{"formula": "BaAu2Sb2", "sg": "P21/m", "case": "r2SCAN structure, axes b < a < c", "xc": "r2SCAN + Boltzmann transport with a constant mean free path", "remark": "not checked against measurements; without dispersion, so weakly bound layers or chains may lie too far apart", "transverse orbital magnetoresistance ratio averaged over three axes for field times mean free path of 100 T nm [%]": 3.4, "transverse orbital magnetoresistance ratio averaged over three axes for field times mean free path of 1000 T nm [%]": 79, "relative resistivity change from orbital motion in a longitudinal magnetic field, averaged over three axes at Bℓ = 100 T nm [%]": 1.3, "relative resistivity change from orbital motion in a longitudinal magnetic field, averaged over three axes at Bℓ = 1000 T nm [%]": 24}
{"formula": "amorphous oxide with a metal composition of In:Ga:Zn = 4:2:3", "case": "O atom (bonded to 1 Ga and 2 Zn; to 1 Ga and 3 Zn without the defect; 3.10 Å from the defect) at an O vacancy holding one H (charge +1; as H on metal; the missing O was bonded to 1 In, 1 Ga and 1 Zn; nearest metals Ga at 2.0 Å, Zn at 2.0 Å, In at 2.2 Å, In at 3.2 Å and In at 3.3 Å)", "xc": "LAK on r2SCAN geometries", "remark": "such values missed their lab check; a learned potential made the glass; includes a lasting rearrangement of the glass", "¹⁷O quadrupole coupling C_Q (eQV_zz/h) [MHz]": 4.28}
{"formula": "insertion reaction InF3 + SiH2 → In(SiH2F)F2 in the gas phase", "xc": "ωB97X-D3(BJ)", "ΔrS(298 K, 1 bar) [J/(mol K)]": -138.7, "zero-point energy difference (products minus reactants) [kJ/mol]": 17.9}
{"formula": "a single F adatom on Cu(100)", "xc": "r2SCAN+rVV10", "shortest adatom–Cu bond length at the global-minimum site [Å]": 1.95, "elevation above the unadsorbed surface's outermost atom at the energetically lowest site [Å]": 1.53, "Bader charge at the preferred adsorption site [e]": -0.72, "unsigned Hirshfeld spin moment of the adatom in its ground-state adsorption site [μ_B]": 0.00}
{"formula": "a-InGaZnO4 at a low density of 5.53 g/cm³", "case": "O atom (neighbours Zn at 1.95 Å (which has 4 O), In at 2.08 Å (5 O), In at 2.08 Å (5 O); 3.44 Å from the defect) at an O vacancy holding one H (charge 0; as H on metal; the missing O was bonded to 3 In and 1 Ga; nearest metals In at 1.9 Å, Zn at 2.1 Å, In at 2.3 Å, Ga at 3.0 Å and Ga at 3.5 Å)", "xc": "r2SCAN", "remark": "not checked against measurements; a learned potential made the glass; this form is never the stable one in HSE06", "isotropic hyperfine interaction constant of the ¹⁷O nucleus [MHz]": -50.4, "smallest-magnitude principal value of the ¹⁷O hyperfine tensor [MHz]": -40.1, "¹⁷O hyperfine principal value (intermediate in magnitude) [MHz]": -40.3, "¹⁷O hyperfine tensor eigenvalue of greatest magnitude [MHz]": -70.8}
{"formula": "zinc blende Ge0.5Si0.5", "case": "zirconium atom occupying a germanium lattice site, ordered model, neutral, Zr relaxed off the site", "xc": "PBEsol", "remark": "from a small supercell, whose images affect the defect strongly", "smallest eigenvalue of the on-site force-constant matrix of Zr [eV/Å²]": 6.3, "middle eigenvalue of the on-site force-constant matrix of Zr [eV/Å²]": 14.6, "Zr self-force constant along the stiffest principal axis [eV/Å²]": 14.6}
{"formula": "the Σ13 (111) twist grain boundary in fcc Ir", "xc": "LAK + Landauer transport", "remark": "the same calculation in r2SCAN missed its lab check", "specific resistance [fΩ m²]": 0.439, "average reflection probability R [%]": 44.9, "Landauer conductance divided by cross-sectional area [×10¹⁵ S/m²]": 1.023}
{"formula": "ZnEt2 adsorbed on bare α-Al2O3(0001)", "case": "coverage 0.73 per nm², intact", "xc": "r2SCAN+rVV10", "remark": "at best metastable, as a reacted form is lower in r2SCAN+rVV10", "net atoms-in-molecules (Bader) charge on the adsorbate [e]": -0.07, "VL shift upon adsorption [eV]": -0.48}
{"formula": "two-atom system of uncharged Mg and Se in free space", "case": "lowest electronic state found, positive if the Se end is positive", "xc": "scalar-relativistic r2SCAN", "μ at 1.1 Å separation [D]": -1.25, "μ at 1.2 Å separation [D]": -1.89, "μ at 1.3 Å separation [D]": -2.69, "μ at 1.4 Å separation [D]": -3.56, "μ at 1.5 Å separation [D]": -4.39, "μ at 1.6 Å separation [D]": -5.10}
{"formula": "product complex for the gas-phase ligand-exchange reaction TaBr5 + Al(CH3)3 → Ta(CH3)Br4 + Al(CH3)2Br", "case": "singlet", "xc": "PBE0-D3(BJ)//ωB97X-D3(BJ)", "remark": "not checked against measurements", "H − H(separated reactants) at 298 K [kJ/mol]": -114.5}
{"formula": "step in which adsorbed Ru(C2H5) and adsorbed O react to give adsorbed Ru(CH3CH) and adsorbed OH on Ru(10-11)", "xc": "RPBE//rev-vdW-DF2", "remark": "this method puts whole depositions too far uphill", "ΔE_rxn (species adsorbed separately) [eV]": 0.83}
{"formula": "MnP-type NiSi with its (010) face coated by a thin layer of melt-quenched SiOCH", "case": "layer of 50 atoms per nm², mean of 2 samples, 114 Å² surface cell", "xc": "r2SCAN", "remark": "a learned potential made the layer", "average Ni-H bonding distance, added atoms to substrate atoms [Å]": 1.64, "average Si-C bonding distance, added atoms to substrate atoms [Å]": 1.87, "average Si-H bonding distance, added atoms to substrate atoms [Å]": 1.59, "average Si-O bonding distance, added atoms to substrate atoms [Å]": 1.66}
{"formula": "rhombohedral yttrium oxyfluoride", "sg": "R-3m", "case": "nitrogen atom occupying a fluorine lattice site", "xc": "r2SCAN with HSE06 band edges", "remark": "a further charge may be stable", "lowest value of q among the stable charge states [e]": -2}
{"formula": "the reaction Hf(N(CH3)2)* → Hf* + N(CH3)2* on Si-terminated HfSi(210) (axes b < c < a)", "xc": "harmonic transition-state theory on RPBE//rev-vdW-DF2", "log₁₀ of the forward rate constant kf (s⁻¹) at 200 °C": -1.3, "log₁₀ of the forward rate constant kf (s⁻¹) at 300 °C": 1.3, "log₁₀ of the forward rate constant kf (s⁻¹) at 400 °C": 3.1, "log10(k_rev/s⁻¹) at 300 °C, per site at unit coverages": 7.8}
{"formula": "bare TiN(100) slab", "case": "reaction MoOCl4 → MoOCl3* + Cl* at a full inhibitor layer of ethanol (bound by EtOH → C2H5O* + ½ H2; 6.7 per nm²), 1.78 nm² cell", "xc": "optB88-vdW//r2SCAN+rVV10", "remark": "not checked against measurements; the adsorbed precursor is ionized, so this holds only at about one per cell", "barrier height measured from the adsorbed state [eV]": 0.86}
{"formula": "gas-phase dissociation WEtCl5⁺ (rearranged) → WEtCl4⁺ + Cl", "xc": "ωB97M-V//ωB97X-D3(BJ)", "remark": "not checked against measurements", "dissociation energy D_0 [eV]": 2.87}
{"formula": "stack of fcc iridium (111) topped by C49-phase ZrSi2 (001)", "case": "listed from the bottom up, matched at 17:4 surface cells, strained by up to 1.6%, each crystal's close-packed rows turned from the last one's by 11°", "xc": "PBEsol", "remark": "the same calculation in r2SCAN missed its lab check; an idealized interface", "Ir/ZrSi2 work of adhesion, Ir lower and ZrSi2 upper [J/m^2]": 3.90}
{"formula": "gas-phase ion-pair dissociation e⁻ + GeCl3Br → GeCl2Br⁺ + Cl⁻ + e⁻", "xc": "PBE0-D3(BJ)//ωB97X-D3(BJ)", "remark": "not checked against measurements", "thermodynamic threshold (T = 0 K) [eV]": 8.53}
{"formula": "the reaction AlH(CH3)I* → Al(CH3)I* + H* on Al/Sc-terminated Al3Sc(111)", "xc": "RPBE//rev-vdW-DF2", "ETS − EIS, with the adsorbed reactant as initial state [eV]": 0.02, "energy of the activated complex relative to the reactant in the gas phase [eV]": -1.10}
{"formula": "gas-phase dissociative ionization e⁻ + AsH2(OMe) → AsH(OMe)⁺ + H + 2 e⁻", "xc": "ωB97M-V//ωB97X-D3(BJ)", "remark": "not checked against measurements", "thermodynamic threshold (T = 0 K) [eV]": 10.85}
{"formula": "Al(C2H5)3* on Al-terminated RuAl(100) precovered with 14.9 Al*/nm²", "case": "1.07 nm² cell", "xc": "optB88-vdW//rev-vdW-DF2", "remark": "the same calculation in rev-vdW-DF2 missed its lab check on clean surfaces; an adsorbed state may be short-lived; the layer is metastable", "adsorption energy (negative values indicate binding) [eV]": -1.29, "shift in adsorption energy vs. the clean surface (positive if weaker) [eV]": 0.40}
{"formula": "SiBCN (amorphous, 8 at% H, model formula Si28B24N54C8H10)", "case": "reaction Si-C + H2 → Si-H + H-C of one molecule with one Si-C bond, at one 1.82 Å bond picked for a low transition state, with the attacked Si bonded to 3 N and 1 C, and the leaving C to 1 B and 2 Si at angles of 106° and 133° to the bond", "xc": "rev-vdW-DF2 on r2SCAN+rVV10 geometries", "remark": "barely checked against measurements; the glass is a bond-switching model; other bonds change too; this glass's gap and easiest reactions may be those of defects; probably about 0.2 eV too low, to judge by coupled cluster on molecules; the attacked bond doesn't fully break; counted from a lower form of the glass", "barrier height ΔE‡ relative to the infinitely separated molecule and glass [eV]": 1.35}
{"formula": "vacuum-separated ZrO2 (011) slab containing 4 cation planes and constructed from the non-centrosymmetric orthorhombic structure (space group Pca2_1)", "case": "polar axis c, with 1 × (F⁻ added on the positive face and O replaced by F on the negative face) per 38 Å² cell", "xc": "PBEsol on r2SCAN+rVV10 geometries", "remark": "not checked against measurements", "surface energy per unit area (mean of both faces, relative to the crystal and free HF and H2O at 0 K) [J/m^2]": 0.76, "E_rel w.r.t. bulk monoclinic P21/c, HF(g) and H2O(g) at 0 K [meV per cation]": 500.5, "bulk energy of the parent phase with respect to monoclinic P21/c bulk [meV per cation]": 52.3, "E_vac at the face with positive polarisation charge referenced to E_vac at the face with negative polarisation charge [eV]": 1.68}
{"formula": "an extra Ag atom in amorphous Ta4N", "case": "relaxed from the largest voids, mean over sites", "xc": "RPBE on r2SCAN geometries", "remark": "not checked against measurements; a learned potential made the glass", "heat of solution relative to bulk Ag [eV]": 1.07}
{"formula": "amorphous oxide with a metal composition of In:Ga:Zn = 2:1:1", "case": "O atom (bonded to 2 In, 1 Ga and 1 Zn; 3.59 Å from the defect) at an O vacancy holding two H (charge 0; as two H on metals; the missing O was bonded to 3 In and 1 Zn; nearest metals In at 2.0 Å, In at 2.2 Å, In at 2.3 Å, Zn at 3.1 Å and Ga at 3.6 Å)", "xc": "LAK on r2SCAN geometries", "remark": "such values missed their lab check; a learned potential made the glass", "¹⁷O quadrupole coupling C_Q (eQV_zz/h) [MHz]": -1.14}
{"formula": "gas-phase reaction TaCl2(NMe2)3 → TaCl2(NMe2)2 + NMe2", "xc": "r2SCAN-D4//PBE0-D3(BJ)", "remark": "not checked against measurements", "enthalpy of bond dissociation at 298 K [kJ/mol]": 268.4}
{"formula": "amorphous Si3N4 with 4.3×10¹⁴ cm⁻² NH2 and 4.3×10¹⁴ cm⁻² NH", "case": "reaction N-H* + Hf(NEtMe)4 → N-Hf(NEtMe)3* + HNEtMe (Hf(NEtMe)4 = tetrakis(ethylmethylamido)hafnium) at a full inhibitor layer of acetylacetone (enol) (bound by Hacac + NH2* → C5H7O2* + NH3; 3.4 per nm²), 1.16 nm² cell, gas at 10 Pa", "xc": "transition-state theory on r2SCAN+rVV10", "remark": "not checked against measurements; from a constrained structure, not a true saddle; its edge-sharing tetrahedra may be unusually reactive; one patch of a glass that a learned potential made; the slab has a lower form; with estimated vibrations", "log10 of the prefactor of the reaction from the adsorbed state in s⁻¹ at 250 °C": 13.1, "common logarithm of the forward reaction rate coefficient (per second, from the adsorbed state) at 250 °C": -60.5}
{"formula": "two-atom system of uncharged Sb and Lu in free space", "case": "lowest electronic state found, the interaction energy over the bare nuclei's repulsion", "xc": "scalar-relativistic r2SCAN", "remark": "not checked against measurements", "screening function at an interatomic distance of 0.4 Å": 0.0615, "screening function at an interatomic distance of 0.45 Å": 0.0476, "screening function at an interatomic distance of 0.5 Å": 0.0374, "screening function at an interatomic distance of 0.6 Å": 0.0242, "screening function at an interatomic distance of 0.7 Å": 0.0162, "screening function at an interatomic distance of 0.8 Å": 0.0109}
{"formula": "amorphous oxide with a metal composition of In:Ga:Zn = 1:4:1", "case": "Ga atom (bonded to 5 O; 3.53 Å from the defect) at interstitial H (charge +1; as a hydroxyl; nearest metals In at 2.4 Å, Ga at 2.5 Å, Ga at 2.6 Å, Ga at 2.8 Å and Ga at 3.0 Å)", "xc": "r2SCAN", "remark": "not checked against measurements; a learned potential made the glass; without the cell's charged background, about 0.2 eV higher per unit of positive charge; with the core hole its sign may differ", "Ga 1s BE shift (initial state only) vs. mean Ga BE of the defect-free film [eV]": 0.25, "initial-state Ga 1s core-level shift (CLS) from the same atom's binding energy in the pristine structure [eV]": 0.06}
{"formula": "the gas-phase ion-pair formation e⁻ + IrHCl3 → IrHCl2⁺ + Cl⁻ + e⁻", "xc": "ωB97M-V//ωB97X-D3(BJ)", "remark": "not checked against measurements", "thermodynamic threshold (T = 0 K) [eV]": 8.51}
{"formula": "gas-phase dissociative ionization e⁻ + Bi(OMe)2 → Bi(OMe) + OCH3⁺ (rearranged) + 2 e⁻", "xc": "CCSD(T)//ωB97X-D3(BJ)", "remark": "not checked against measurements", "thermodynamic threshold (T = 0 K) [eV]": 9.37}
{"formula": "hydroxylated monoclinic HfO2(-111), with 2.3 terminal OH and 2.3 bridging OH per nm²", "case": "surface Hf atom (bonded to 6 O, and to O of the adsorbate; 1.6 Å below the adsorbate-free surface's top heavy atom; one of 2 alike) beside the adsorbed product of the step O-H* + Hf(OiPr)4 → O-Hf(OiPr)3* + iPrOH, coverage 0.76 per nm²", "xc": "r2SCAN ΔSCF on r2SCAN+rVV10 geometries", "remark": "its lab check passed, but had no case like this; its calibration, in a metal, may not carry over; the product may have lower forms; less sure for a transition metal in a compound", "Hf 4f7/2 binding energy (referenced to the vacuum level of the adsorbate-free surface, calibrated to one measured line) [eV]": 21.48}